Simulation summary

MGGAC gives Zn substituting for Pd in PdCu5 (Cmmm) (16.7% Zn) a density of electronic states g(E) within roughly 0.4 eV on either side of the Fermi level of 0.288 states/eV per atom. HSE06 gives the neutral Ge_Cu defect in YCuMnGe₂ (yttrium copper manganese germanide) (I-4m2) (25-site supercell) a density of electronic states g(E) within roughly 0.4 eV on either side of the Fermi level of 0.245 states/eV per atom, an electron spin polarization in an energy window around EF of -15.36 %, a net spin magnetic moment per cell of 18.48 Bohr magnetons and a maximum local spin moment of 3.925 Bohr magnetons. rev-vdW-DF2 gives Ta₂ZnBr₅Cl (Cm) (remark: doubtful: the average over energy may be far from the value at the Fermi level itself, and can even change the other way) a density of electronic states g(E) within roughly 0.4 eV on either side of the Fermi level of 0.436 states/eV per atom. HISS gives the Cd_Sc defect (14-fold site) in Mg₄Sc₃Ag intermetallic (P4/mmm) (1 out of 12) a density of electronic states g(E) within roughly 0.4 eV on either side of the Fermi level of 0.521 states/eV per atom.